{"compound": "ordered Ba₀.₂₅Ca₀.₇₅Se", "space_group": "P6₃/mmc", "system": "at T = 600 K", "method": "r2SCAN+rVV10", "cubic anharmonicity of the forces at classical thermal amplitudes as a percentage of the harmonic term": 26, "percentage contribution of four-phonon processes to the scattering of heat-carrying phonons": 15, "off-diagonal contribution to lattice thermal conductivity in percent": 11}